Simulation summary

the gas-phase reaction LaCl3(OH2) → LaCl3 + H2O
functional: a collision-limit estimate on CCSD(T)//PBE0-D3(BJ)
remark: not checked against measurements
log10 k_∞ (s⁻¹), upper bound, 200 °C: 6.1
log10 k_∞ (s⁻¹), upper bound, 300 °C: 8.0
log10 k_∞ (s⁻¹), upper bound, 400 °C: 9.2